DFT results

hcp Pd [P63/mmc]; MS2; DOS within ~0.2 eV of EF 1.986 states/eV per atom; average Fermi velocity 2.939 10⁵ m/s
VPtTe4 [P2/m]; LDA; DOS within ~0.2 eV of EF 0.648 states/eV per atom; spin polarization P close to the Fermi level 42.02 %; maximum local spin moment 1.357 μB
ZrCuPb [P6_3/mmc], (0001) plane strained biaxially by +2.4%, remaining dimensions unchanged; PW91; DOS within ~0.2 eV of EF 0.434 states/eV per atom; energy relative to the unstrained structure 16.07 meV/atom; mean biaxial stress (tension positive) 4.798 GPa
ruthenium monoarsenide [Pnma], -1% [001] uniaxial strain; r2SCAN; DOS within ~0.2 eV of EF 0.711 states/eV per atom; energy relative to the unstrained structure 0.702 meV/atom; stress along the uniaxial loading direction (positive for tension) -1.378 GPa
Hf3VC4 [Pm-3m]; WC; DOS within ~0.2 eV of EF 0.330 states/eV per atom
TaNbN2 [Imm2]; RPBE (remark: doubtful); DOS within ~0.2 eV of EF 0.056 states/eV per atom
hafnium(III) nitride [Fm-3m], with the lattice vectors of TiN; revTPSS; DOS within ~0.2 eV of EF 0.248 states/eV per atom; average Fermi velocity 12.69 10⁵ m/s
Ti4AlInN2 [P-6m2]; PBEsol; DOS within ~0.2 eV of EF 0.487 states/eV per atom
rock-salt NbC [Fm-3m]; rSCAN; DOS within ~0.2 eV of EF 0.344 states/eV per atom
IrAg [Cmmm]; r2SCAN+rVV10; DOS within ~0.2 eV of EF 0.966 states/eV per atom; average Fermi velocity 4.123 10⁵ m/s
VN [P63/mmc], +1.5% biaxial strain in the (0001) plane; PBE; DOS within ~0.2 eV of EF 0.432 states/eV per atom; energy relative to the unstrained structure 7.965 meV/atom; mean biaxial stress (tension positive) 9.739 GPa
MoGeSi [Cmcm]; PBE (remark: doubtful); DOS within ~0.2 eV of EF 0.135 states/eV per atom
WCoPtNi [Pmmm], with the lattice vectors of FeCoPtNi; optB88-vdW; DOS within ~0.2 eV of EF 1.231 states/eV per atom; maximum local spin moment 0.000 μB
Si4C3Ge [Amm2], -2% [001] uniaxial strain; r2SCAN+D3(BJ); DOS within ~0.2 eV of EF 0.090 states/eV per atom
W4STe7, sheet; PBE; DOS within ~0.2 eV of EF 0.186 states/eV per atom
CdTiH3F3 [Pmmm], +2.4% [010] uniaxial strain, lateral dimensions fixed; revPBE; DOS within ~0.2 eV of EF 0.133 states/eV per atom; spin polarization P close to the Fermi level 74.50 %; maximum local spin moment 0.373 μB
TiAl3O6 [R3]; LDA; DOS within ~0.2 eV of EF 0.532 states/eV per atom; spin polarization P close to the Fermi level 100 %; maximum local spin moment 1.000 μB
AgCu2Sb [F-43m], external pressure of 6 GPa; rSCAN; DOS within ~0.2 eV of EF 0.272 states/eV per atom; average Fermi velocity 6.509 10⁵ m/s
NbVS4 [P-6m2]; MS2; DOS within ~0.2 eV of EF 0.449 states/eV per atom; spin polarization P close to the Fermi level -6.31 %; maximum local spin moment 0.902 μB
TaSSe [P3m1], on the lattice of HfSSe; r2SCAN+SOC; DOS within ~0.2 eV of EF 0.765 states/eV per atom; average Fermi velocity 3.838 10⁵ m/s
Heusler MnCo2Sb [Fm-3m]; PW91 (remark: doubtful); DOS within ~0.2 eV of EF 0.346 states/eV per atom; spin polarization P close to the Fermi level 24.86 %
rock-salt yttrium monoarsenide; PBE; DOS within ~0.2 eV of EF 0.109 states/eV per atom; arithmetic mean of the Voigt and Reuss shear moduli 53.10 GPa; Young's modulus (Voigt–Reuss–Hill average) 130.2 GPa; C11 185.5 GPa; C12 26.09 GPa; C44 40.24 GPa
In3AlSb3As [Pmmm]; PBEsol; DOS within ~0.2 eV of EF 0.507 states/eV per atom
Ce2Co2AlAs [P4mm]; PBE; DOS within ~0.2 eV of EF 1.584 states/eV per atom; spin polarization P close to the Fermi level 72.41 %; maximum local spin moment 0.603 μB